Simulation summary

DFT-PBEsol predicts that Y12Cu5Sb(011) surface (Immm) has a vacuum work function of 3.29 eV.
DFT-r2SCAN gives V2FeSi(110) surface (Ama2) a vacuum work function of 4.20 eV.
DFT-r2SCAN gives Ti3V3Ge5(20-1) surface (C2/m) a vacuum work function of 4.92 eV.
DFT-r2SCAN predicts that the (111) surface of Mg3Ni2Ga (Fd-3m) (no spin) has a vacuum work function of 3.13 eV.
DFT-r2SCAN gives Ti4TaIr(203) surface (P4/mmm) a vacuum work function of 3.78 eV.
DFT-r2SCAN predicts that ordered Cu2Te2.5Se0.5(010) surface (Pmmn) has a vacuum work function of 4.68 eV.
DFT-r2SCAN predicts that the (001) surface of Y2In (P63/mmc) has a vacuum work function of 2.80 eV.
DFT-r2SCAN gives Cu3GaS4(102) surface (I-42m) a vacuum work function of 5.83 eV.
DFT-r2SCAN gives the (131) surface of Hf3Nb2B6 (Cmmm) a vacuum work function of 4.02 eV.
DFT-r2SCAN gives cubic barium disilicide(210) surface a vacuum work function of 3.21 eV.
r2SCAN+rVV10 predicts that NaCl-type gallium telluride(311) surface has a vacuum work function of 4.93 eV.
DFT-r2SCAN gives CaBe2Ge2-type LaNi2As2(100) surface (treated as non-magnetic) a vacuum work function of 3.91 eV.
DFT-PBEsol predicts that Zr5Sn3O(0001) surface (P6_3/mcm) has a vacuum work function of 3.42 eV.
DFT-r2SCAN gives PrNi(010) surface (Cmcm) (treated as non-magnetic) a vacuum work function of 2.46 eV.
RPBE predicts that In2AsTe3(103) surface (Immm) has a vacuum work function of 4.21 eV.
DFT-r2SCAN predicts that the (001) surface of Ta2B (I4/mcm) has a vacuum work function of 5.13 eV.